First-principles data

crystal, case, functional, remark, result
S on C's site with added H near the SiO2/4H-SiC(11-20) interface, 2.2 Å into the 4H-SiC from interface 1, HSE, one site in one model; this method missed its lab check, transition level above valence band of 4H-SiC (+1/-1) 2.89 eV
interstitial carbon near the 4H-SiC(0001)/Al2O3 interface, "4.0 Å into the amorphous Al2O3 from interface 2, the C face, (000-1), of 4H-SiC against Al2O3, bonded to 1 Al + 2 O at charge +2, bonded to 5 Al at charge -4", r²SCAN, one site in one model; the glass itself may hold the carrier; includes a wider rearrangement of the stack; the defect moves or rebonds away from this site; its depth differs with its charge; the same calculation in HSE06 missed its lab check, transition level above valence band of 4H-SiC (-3/-4) 2.48 eV